a Si vacancy with added 2 H near the interface of nitrided SiO2 on 4H-SiC(11-20), 2.2 Å into the 4H-SiC from interface 1 / r²SCAN (remark: one site in one model; a metastable level in HSE06; the defect moves or rebonds away from this site; includes a wider rearrangement of the stack; the same calculation in HSE06 missed its lab check) / (+2/+1) charge transition level above the VBM of 4H-SiC 0.47 eV